First-principles data

Within DFT-LDA, Ge3Hf3N8 (Pm, monoclinic) (remark: doubtful: it includes the strain energy of another functional's geometry) is found to have an E_f of -0.93 eV atom⁻¹.

Within DFT-LDA, Ta2NbSe2Te4 (Cm, monoclinic) (remark: doubtful: it includes the strain energy of another functional's geometry) is found to have an E_f of -0.56 eV atom⁻¹.